First-principles data

With harmonic transition-state theory on RPBE//rev-vdW-DF2, we obtain for IrI(ads) → Ir(ads) + I(ads) on mixed Al/Ir-terminated IrAl(110) a log10 k_fwd (s⁻¹) at 200 °C of 6.8, a log10 k_fwd (s⁻¹) at 300 °C of 7.8, a log10 k_fwd (s⁻¹) at 400 °C of 8.5 and a log10 of the reverse rate coefficient in s⁻¹ per surface site at 300 °C, for unit coverages of the reacting species of 10.8.
With r²SCAN+rVV10//rev-vdW-DF2, we obtain for a (102) slab of Rh2Si [Pnma, orthorhombic] (outer planes as cut: Si/Si/Si/Rh at depths of 0.0/0.1/0.2/0.4 Å, axes: 5.5 × 3.9 × 7.4 Å) (remark: not checked against measurements) a work function φ of 4.81 eV.
Calculations on an In atom (bonded to 6 O; 3.24 Å from the defect) at interstitial H (charge -1; as H on metal; nearest metals Zn at 1.7 Å, Zn at 1.7 Å, In at 3.0 Å, In at 3.2 Å and Ga at 3.3 Å) in a-InGaZnO (In:Ga:Zn = 3:1:2) with DFT-r2SCAN (remark: not checked against measurements; a learned potential made the glass; the structure isn't a minimum in HSE06; usually not the lowest form at this charge; includes a lasting rearrangement of the glass; without the cell's charged background, about 0.2 eV higher per unit of positive charge; with the core hole its sign may differ) yield an initial-state ΔBE(In 1s) vs. the In mean in the defect-free film of 0.18 eV and an initial-state In 1s core-level shift (CLS) from the same atom's binding energy in the pristine structure of 0.08 eV.
With transition-state theory on r²SCAN+rVV10, we obtain for the reaction [C2F3O2]* + MoO2Cl2 → Cl* + [C2F3O2]MoO2Cl* at a full inhibitor layer of CF3COOH (bound by CF3COOH + OH* → C2O2F3* + H2O; 3.6 per nm²) on amorphous Al2O3 with 7.2 OH/nm² (1.11 nm² supercell, gas pressure 10 Pa) (remark: not checked against measurements; a chelated product may be lower; one patch of a glass that a learned potential made; other bonds change too; the product can fall back, so it assumes a further step that takes 1 s; the slab has a lower form; with estimated vibrations) a common logarithm of the net per-site reaction rate in s⁻¹ at 250 °C, competition from other reactions ignored of -16.4, a common logarithm of the net per-site reaction rate in s⁻¹ at 400 °C, competition from other reactions ignored of -15.8 and a common logarithm of the net per-site reaction rate in s⁻¹ at 550 °C, competition from other reactions ignored of -15.4.
With ωB97M-V with measured sublimation enthalpies and rev-vdW-DF2's formation energy of the solid, we obtain for the reaction Ta(CH3)3Cl2(g) + 7 SiH4(g) → TaSi2(s) + 3 SiH3CH3(g) + 2 SiH3Cl(g) + 13/2 H2(g) (remark: this method missed its lab check) a reaction enthalpy at 298 K of -3.83 eV.
With RPBE//r²SCAN+rVV10, we obtain for acetylacetone (enol) adsorbed on bare Ru(0001) surface (surface cell area 1.01 nm²) (remark: not checked against measurements) a molecular adsorption energy (negative if bound) of 0.44 eV.
With B2GP-PLYP-D3(BJ)//ωB97X-D3(BJ), we obtain for the gas-phase dissociative ionization e⁻ + AlCl2(OPh) → AlCl2⁺ + OPh + 2 e⁻ (remark: not checked against measurements; spin-contaminated) an Eth (thermochemical, 0 K) of 12.11 eV.
With PBEsol on r²SCAN+rVV10 geometries, we obtain for anatase-phase TiO2 in which 1 N and 1 F replace O atoms in a cell of 16 formula units (lowest-energy config. found, stress = 0, s.g. Pmm2, ideal-anatase axes a ≤ b) (remark: this method missed its lab check) an aa component of the electronic dielectric tensor of 6.82, a high-frequency dielectric constant along b of 6.79 and an optical permittivity ε∞ along c of 6.30.
With LAK on r²SCAN geometries, we obtain for a Zn atom (neighbours O at 1.95, 2.10 and 2.16 Å; nearest metal Ga at 2.85 Å; 3.02 Å from the defect) with the most spin in its sphere at an O vacancy holding one H (charge 0; as H on metal; the missing O was bonded to 1 Ga and 3 Zn; nearest metals Ga at 1.8 Å, Zn at 2.1 Å, Zn at 2.2 Å, Zn at 3.0 Å and Ga at 3.3 Å) in amorphous gallium-zinc oxide (1:2 Ga:Zn) (remark: not checked against measurements; a learned potential made the glass; the isotropic part lacks core polarization; this form is never the stable one in HSE06) an isotropic part of the ⁶⁷Zn hyperfine interaction of 697 MHz, a ⁶⁷Zn hyperfine principal value (smallest in magnitude) of 685 MHz, an intermediate-magnitude principal value of the ⁶⁷Zn hyperfine tensor of 686 MHz and a ⁶⁷Zn hyperfine principal value (largest in magnitude) of 719 MHz.
With rev-vdW-DF2, we obtain for loss of one O atom from adsorbed CH3C(CH3)O to the surface, forming CH3CCH3* and O*, on Si-terminated TiSi2 (C54) (111) (remark: this method missed its lab check) an Ea from the adsorbed reactant of 0.53 eV and a TS energy vs. gas-phase reactant of -0.64 eV.
With LAK on r²SCAN geometries, we obtain for a Ga atom (neighbours O at 1.89, 1.90, 1.92 and 1.92 Å; nearest metal Zn at 2.88 Å; 1.65 Å from the defect) at an O vacancy (charge +1; the missing O was bonded to 1 In, 2 Ga and 1 Zn; nearest metals Ga at 1.7 Å, Zn at 1.9 Å, In at 2.5 Å, Ga at 2.7 Å and Ga at 3.0 Å) in a-InGaZnO (In:Ga:Zn = 1:3:6) (remark: a learned potential made the glass; it may ionize in a larger cell; this form is never the stable one in HSE06) an integrated s spin density within the atom's PAW sphere of 0.021 electrons, a p contribution to the atom's net spin in its projector augmented-wave (PAW) sphere of 0.017 electrons and a d-projected spin population within the atomic PAW sphere of 0.008 electrons.
With ωB97M-V//r²SCAN+rVV10, we obtain for Zr(NEtMe)4 adsorbed on Si(111), with one H on each top Si atom (molecular adsorbate, areal density 0.65 nm⁻²) (remark: not checked against measurements) a binding energy to the surface (negative if bound) of -0.79 eV.
Calculations on the ligand transfer F* + HI → I* + HF, which hands I to a top Ga atom (originally bonded to 3 F and 2 O) on fluorinated β-Ga2O3(010), with 11.6 F per nm² (1.37 nm² cell) with RPBE//r²SCAN+rVV10 (remark: not checked against measurements; the surface is metastable, as it has a lower form) yield an energy of adsorption before the reaction step (negative if bound) of -0.16 eV, a ΔE from separated reactants to adsorbed products, prior to desorption of -0.46 eV and an energy of the separated products relative to the separated reactants, in the most stable surface configuration found of -0.49 eV.
Calculations on Cr on Ga's site in wurtzite GaN [P63mc] (net spin 2 μB at charge +1 and 3 μB at charge 0) with DD-r²SCAN (remark: such values missed their lab check) yield a vertical PL energy, conduction band electron captured by the defect at q = +1 of 0.75 eV, a vertical excitation energy from the defect level to the CBM, initial charge state 0 of 2.33 eV, a photon energy of vertical emission on hole capture at charge 0, if radiative of 1.36 eV and a Franck-Condon photoionization energy for hole release from charge +1 of 2.94 eV.
Calculations on the Ne + Ne system (two neutral atoms in free space) (ΔE = E_pair − ΣE_atom, lowest electronic state identified) with scalar-relativistic MP2 (remark: the same calculation in r2SCAN missed its lab check on noble gases' repulsion below 80 eV) yield a potential energy of interaction with the atoms 1.4 Å apart of 5.999 eV, a potential energy of interaction with the atoms 1.5 Å apart of 3.776 eV, a potential energy of interaction with the atoms 1.6 Å apart of 2.376 eV, a potential energy of interaction with the atoms 1.8 Å apart of 0.936 eV, a potential energy of interaction with the atoms 2 Å apart of 0.363 eV and a potential energy of interaction with the atoms 2.2 Å apart of 0.137 eV.
Calculations on the gas-phase dissociative ionization e⁻ + Ru(C2Me2)(CO)3 → Ru(CO)3 + MeC≡CMe⁺ + 2 e⁻ (C2Me2: 2-butyne) with PBE0-D3(BJ)//ωB97X-D3(BJ) (remark: not checked against measurements) yield an Eth (thermochemical, 0 K) of 11.12 eV.
With DFT-r2SCAN, we obtain for polar o-HfO2 with 3.12% of the cations replaced by Sr and 1.56% of the O sites left vacant as compensation (film orientation (111), biaxial strain +1%, one Hf31SrO63 SQS, switching path: uniform, polar ↔ spacer layer swap) (remark: not checked against measurements) a ΔE(reversed − initial), same dopant site occupancy of 15.6 meV per formula unit and a Psp (half the switching charge along c) of 45.7 μC/cm2.
With DFT-r2SCAN, we obtain for interstitial Fe in C [Fd-3m] (charge +1, 1 unpaired electron) a radial distance R of the 2 nearest C atoms from Fe of 1.75 Å, a Fe–C bond-stretching stiffness for each of the 2 C atoms closest to Fe of 23.4 eV/Å², a distance between Fe and its 3rd closest C neighbor of 1.76 Å, a spring constant for stretching between iron and the 3rd closest carbon atom of 25.8 eV/Å², a 4th shortest Fe–C interatomic distance of 1.86 Å and a bond-stretching force constant k between Fe and its 4th closest C atom of 17.2 eV/Å².
Calculations on a Ga atom (bonded to 5 O; 3.54 Å from the defect) at interstitial H (charge +1; as a hydroxyl; nearest metals Ga at 2.3 Å, Ga at 2.5 Å, In at 3.2 Å, Ga at 3.4 Å and In at 3.5 Å) in InGaZnO4 quenched into the amorphous state at 270 K ps⁻¹ with LAK on r²SCAN geometries (remark: such values missed their lab check; a learned potential made the glass; includes a lasting rearrangement of the glass) yield a ⁷¹Ga quadrupole coupling constant (C_Q) of 18.4 MHz.
Calculations on the reaction O-H* + Mo(PhEt)2 → O-Mo(PhEt)(PhEt·H)* (Mo(PhEt)2 = bis(ethylbenzene)molybdenum) at a full inhibitor layer of bis(dimethylamino)dimethylsilane (bound by SiMe2(NMe2)2 + H* → SiC4H12N* + C2H7N; 2.1 per nm²) on amorphous SiO2 with 4.1 OH/nm² (surface cell area 1.45 nm²) with r²SCAN+rVV10 (remark: not checked against measurements; one patch of a glass that a learned potential made; the slab has a lower form) yield an energy of the transition state with respect to the separated reactants of 1.52 eV, an ETS − EIS, with the adsorbed state as initial state (IS) of 2.25 eV, a transition-state destabilization by the inhibitor (positive if raised), inhibited minus uninhibited surface at their respective best sites of 1.62 eV and a final-state energy with products adsorbed, relative to reactants at infinite separation of 0.60 eV.
With r²SCAN+rVV10, we obtain for the surface formed by adsorbing HBr on bare rutile TiO2(110) at an areal density of 0.9 nm⁻² (1.15 nm² supercell) (remark: sensitive to the slab's thickness) an average Bader charge on added Br atoms coordinated to 1 Ti of -0.53 e and a mean length of the Br-Ti bonds formed by added Br with Ti coordination number 1 of 2.438 Å.
Calculations on the reaction N-H* + AlHMe2 → N-AlMe2* + H2 (AlHMe2 = hydridodimethylaluminium) on a-Si3N4 surface bearing 4.3 NH2 groups and 4.3 NH groups per nm² (1.16 nm² supercell, gas pressure 10 Pa) with transition-state theory on HSE06-D3(BJ)//r²SCAN+rVV10 (remark: r2SCAN+rVV10 missed its lab check on sticking probabilities; a higher saddle may lie on the way; its edge-sharing tetrahedra may be unusually reactive; one patch of a glass that a learned potential made; the slab has a lower form) yield a common logarithm of the net per-site reaction rate in s⁻¹ at 150 °C, competition from other reactions ignored of 4.3, a common logarithm of the net per-site reaction rate in s⁻¹ at 250 °C, competition from other reactions ignored of 4.5, a common logarithm of the net per-site reaction rate in s⁻¹ at 350 °C, competition from other reactions ignored of 4.4 and a common logarithm of the net per-site reaction rate in s⁻¹ at 450 °C, competition from other reactions ignored of 4.4.
Calculations on Mg-decorated Σ5 (210)[001] symmetric tilt GB in face-centred cubic Rh (taking the place of rhodium atoms, 3.1 solute atoms per square nanometre) with r²SCAN + Landauer transport (remark: this method missed its lab check on pure metals' clean boundaries; may not be converged) yield a ΔγGB (specific resistance change from the clean GB) of 0.156 fΩ m², a specific resistance of 0.465 fΩ m², a mean electron reflection probability of 52.3 % and a Landauer conductance per unit area of 1.125 ×10¹⁵ S/m².
With DFT-r2SCAN, we obtain for an O atom (bonded to 3 In and 1 Zn; to 2 In and 2 Zn without the defect; 3.84 Å from the defect) at interstitial H (charge +1; as a hydroxyl; nearest metals Zn at 2.5 Å, Zn at 2.5 Å, In at 2.7 Å, In at 2.9 Å and Zn at 3.1 Å) in amorphous indium-zinc oxide (1:2 In:Zn) (remark: such values missed their lab check; a learned potential made the glass; includes a lasting rearrangement of the glass) a ¹⁷O C_Q of 2.93 MHz and an EFG asymmetry parameter η of 0.25.
With LAK on r²SCAN geometries, we obtain for an O atom (bonded to 1 In and 2 Ga; 3.92 Å from the defect) at interstitial H (charge +1; as a hydroxyl; nearest metals Ga at 2.4 Å, Ga at 2.5 Å, Ga at 2.8 Å, Ga at 2.8 Å and In at 3.2 Å) in a-InGaZnO (In:Ga:Zn = 2:3:1) (remark: such values missed their lab check; a learned potential made the glass) a ¹⁷O C_Q of 4.56 MHz.
Calculations on the gas-phase reaction SbH2Cl → SbH + HCl with CCSD(T)//PBE0-D3(BJ) (remark: not checked against measurements) yield a reaction enthalpy at 298 K of 137.5 kJ mol⁻¹.
Calculations on the reaction C2H4(g) → C2H4* (addition to dangling bonds; one C atom bonds to each site) at the two atoms of one dimer (bare Ge and bare Ge) on 2×1 reconstruction of the clean Ge(001) surface (2.56 nm² supercell) with transition-state theory on RPBE//r²SCAN+rVV10 (remark: r2SCAN+rVV10 missed its lab check on barriers) yield a log10 of the number of barrier crossings per second per free site from the gas at 1 Torr, 300 °C of -0.8, a log10 of the number of barrier crossings per second per free site from the gas at 1 Torr, 400 °C of -0.5 and a log10 of the number of barrier crossings per second per free site from the gas at 1 Torr, 500 °C of -0.1.
With RPBE + transition-state theory with r²SCAN vibrations, we obtain for a single silicon atom adsorbed on the Pd/Si-terminated (11-21) face of Pd2Si in the Fe2P structure (lowest-energy surface reconstruction found within the (1×1) cell) (remark: the same calculation in r2SCAN missed its lab check on pure metals' adatoms; the vibrations may not be converged with the k-points; the crystal distorts easily, so it may depend on the cell; may be far off, as the crystal is nearly unstable; the path runs obliquely to this direction) a decimal logarithm of the defect diffusivity in cm²/s for surface migration across [11-2] at 300 °C of -7.0, a lg(δD) for surface mass transport, δD in cm³/s, T = 100 °C, across [11-2], stoichiometric crystal of -29.1, a lg(δD) for surface mass transport, δD in cm³/s, T = 300 °C, across [11-2], stoichiometric crystal of -22.5 and a lg(δD) for surface mass transport, δD in cm³/s, T = 400 °C, across [11-2], stoichiometric crystal of -20.8.
Calculations on a Si-for-Y substitution in cubic Y2O3 (net charge +1, at the Y lattice position having 6 O atoms 2.25 to 2.33 Å away) with DFT-r2SCAN (remark: such values missed their lab check, which had only other elements) yield an initial-state Y 3d core-level binding energy shift relative to the pristine crystal for an atom 3.5 Å from the defect center of 0.12 eV, an initial-state Y 3d core-level binding energy shift relative to the pristine crystal for an atom 3.6 Å from the defect center of 0.12 eV, an initial-state Y 3d core-level binding energy shift relative to the pristine crystal, averaged over 2 atoms at 3.7 Å from the defect center (lower value of 2 inequivalent site types at that distance) of 0.24 eV, an initial-state ΔEB(Y 3d) w.r.t. perfect crystal (avg. of 4 atoms at r = 3.7 Å from defect center, higher-valued of 2 site types at this r) of 0.41 eV, an initial-state Y 3d core-level shift (CLS) in binding energy vs. pristine bulk, mean over 2 atoms 3.8 Å from the defect centre of 0.42 eV and an initial-state Y 3d core-level shift (CLS) in binding energy vs. pristine bulk, mean over 2 atoms 4.0 Å from the defect centre of 0.66 eV.
Calculations on a single V adatom on suspended graphene with a tetravacancy made by removing one C atom and its three neighbours, each of its 6 edge atoms terminated by one H with r²SCAN+rVV10 (remark: this method missed its lab check; may not be converged) yield a transition-state energy for penetration relative to the free atom of -1.91 eV, an energy change on moving one V atom from the bulk to the transition state for crossing the sheet of 3.00 eV and an energy at the top of the pass-through path measured from the adatom state on the pristine monolayer of -0.83 eV.
With r²SCAN+rVV10, we obtain for the reaction Hf-O + H2O → Hf-OH + H-O of one molecule with one Hf-O bond in amorphous Hf2Si2O5N2 network (at one 2.02 Å bond picked for a low transition state, with the attacked Hf bonded to 3 O and 2 N, and the leaving O to 3 Hf at angles of 122° and 133° to the bond, in the product) (remark: a learned potential made the glass; other bonds change too; the attacked bond doesn't fully break) a net charge on the attacked Hf by Bader partitioning of 2.60 e, an atoms-in-molecules (AIM) net charge of the leaving oxygen of -1.34 e, a partial charge (Bader) on the molecule's O of -1.32 e and a Bader effective charge of the H atom that undergoes transfer of 0.67 e.
With transition-state theory on rev-vdW-DF2//r²SCAN+rVV10 (no better than guessing on published processes), we obtain for the initial uptake of tricarbonyl(trimethylenemethane)ruthenium after the inhibitor butylphosphonic acid (100 Pa; a layer with a one-molecule gap in each cell wherever it stays) on bare Ru(0001) vs. a-SiO2 (4.1 OH/nm²) (p_precursor = 10 Pa) (remark: this method missed its lab check on sticking probabilities; first steps on ideal surfaces, not a film's selectivity; one patch of a glass that a learned potential made; the reference surface relaxed to a lower form; the slab has a lower form; this approach missed its lab check on selectivity; uptake on Ru(0001) is rough; uptake on SiO2 may be too high) a log10[uptake rate on Ru(0001) / uptake rate on SiO2] at 150 °C of -9.6 and a log10[uptake rate on Ru(0001) / uptake rate on SiO2] at 250 °C of -7.7.